r2SCAN+rVV10 predicts that an isolated sheet of SnI2 (space group C2/m) (1 layer) has a ⟨dNN⟩ of 3.186 Å, a thickness excluding van der Waals radii of 3.730 Å and a lattice parameter a of 4.474 Å.

HISS predicts that a silicon dopant on a carbon site (Si(C)) in Hf4GeC2P (space group P-6m2) (1 in 8) has a mean density of states in a window of roughly ±0.4 eV centred on EF of 0.252 states/eV per atom.